Computed values

Formula; Case; Theory; Remark; Ionization energy [eV]
SnSSe; atomically thin sheet; DFT-PBE; doubtful; 6.4
Bi2SeTe2; atomically thin sheet; PBE+D3(BJ); doubtful; 5.8